According to GGA-PBEsol, MnIr2Si (Fm-3m) has a magnetic moment per atom of 1.24 μ_B/atom.

At the PET-MAD-S 1.6 (machine-learned potential) level, W4SiC (P4/mcc, No. 124) shows a G_VRH of 128.9 GPa, a Hill-averaged Young's modulus of 334.9 GPa, a polycrystalline Poisson's ratio ν (Hill average) of 0.299, a v_L (polycrystal) of 5.260 km s⁻¹, a shear sound speed (polycrystalline) of 2.816 km s⁻¹ and a Debye temperature from elastic constants of 396.1 K.

According to MS0, CaK2Se2 (P-3m1, No. 164) ((10-10) in-plane biaxial strain of +1.6%, no out-of-plane cell relaxation) has an electron band mass of 0.30 m₀.

According to MACE-MPA-0 (machine-learned potential), Au7AgCuSn3 (Imm2, No. 44) (+2.4% uniaxial deformation along [010]) has an E(ε) − E(0) of 0.940 meV atom⁻¹ and an axial stress under uniaxial loading (tensile positive) of 0.675 GPa.

At the r²SCAN level, CoSb2-type IrN2 (+1% uniaxial deformation along [010]) shows a m_h* (harmonic average over directions) of 0.380 m₀, an E(ε) − E(0) of 2.199 meV atom⁻¹ and an axial stress under uniaxial loading (tensile positive) of 7.887 GPa.

At the HSE06 level, Fe3Ir8 (C2/m, No. 12) ([001]–[010] shear strain: +1.12%) shows a magnetic moment per atom of 0.97 μ_B/atom.

According to SevenNet-0 (machine-learned potential), MoRh6Sn (P4/mmm, No. 123) ((001) plane strained biaxially by +2%) has a volume of 15.3 Å3/atom.

At the GW (G₀W₀@PBEsol) level, Ca3SnF2 (Cmcm, No. 63) (P = 1 GPa) shows a calculated lowest direct bandgap of 1.685 eV and a median optical transition energy of 3.129 eV.

At the SevenNet-l3i5 (machine-learned potential) level, Y3AuZn2Al3 (P-62m, No. 189) shows a G_VRH of 21.41 GPa, a Hill-averaged Young's modulus of 58.43 GPa, a C11 of 92.70 GPa, a C12 of 54.06 GPa, a C13 of 64.52 GPa and a C33 of 98.44 GPa.

According to HSE06, WC-type ZrTe (-3% uniaxial deformation along [1-100]) has a calculated E_gap of 0.00 eV.

At the PET-OMAD-S (machine-learned potential) level, Sc3Rh2Pt (P4/mmm, No. 123) shows a volume of 16.5 Å3/atom.

According to GGA-PBEsol, Ru2NiAl3 (P4/mmm, No. 123) (+1.6% uniaxial deformation along [001]) has a calculated E_gap of 0.00 eV.